DFT results

- Ca8Pd2In (space group C2/m): DFT-r2SCAN average Ca Bader charge 1.16 e, average Pd Bader charge -3.17 e, average In Bader charge -2.93 e
- Sr10Al2ClF25 (space group Fd-3m, #227): DFT-r2SCAN shear modulus of elasticity 37.1 GPa, Young's modulus E 95.7 GPa, Poisson coefficient 0.29, D_calc 4.35 g cm⁻³, bulk modulus of elasticity 75.1 GPa, universal anisotropic index 0.00